Calculated properties

When FePtNi<sub>2</sub> (Pmma) (+2.4% uniaxial deformation along [100]) is calculated with DFT (PBEsol), the average DOS within approximately ±0.2 eV of the Fermi level is 0.796 states/eV per atom, the spin polarisation near the Fermi level is -56.48 %, the maximum site-projected spin moment is 2.983 Bohr magnetons, the total energy per atom referenced to zero strain is 5.490 meV/atom and the uniaxial stress (tension positive) is 5.967 GPa.
When InGa<sub>2</sub>P<sub>3</sub> (Imm2) is calculated with DFT-LDA, the average volume per atom is 21.2 Å3/atom.